Calculated properties

formula; symmetry; functional; energy of formation [eV per atom]
Bi4OsBr2; C2/m, #12; r2SCAN+rVV10; -0.22
BiPdCs2P; Ama2, #40; r2SCAN meta-GGA; -0.55
K2InH6B; P-1, #2; r2SCANh; -0.35
ScCuS2; P3m1, #156; r2SCAN meta-GGA; -1.49
Be2HBO3F2; P1, #1; HSE06 hybrid DFT; -2.65
Cu2K3O4; Cmcm, #63; r2SCAN meta-GGA; -1.21
Cu2GdKAs2; P-3m1, #164; r2SCAN meta-GGA; -0.79
FeCsO2; P63mc, #186; r2SCAN+U; -1.76
Ni2La3Si2B12; I4/mmm, #139; r2SCAN meta-GGA; -0.65
As2SeS2; Pmn21, #31; r2SCAN+rVV10; -0.10
RuTb2S4; Pbam, #55; r2SCAN meta-GGA; -1.71
K2GaCl5; C2/c; r2SCAN+rVV10; -1.83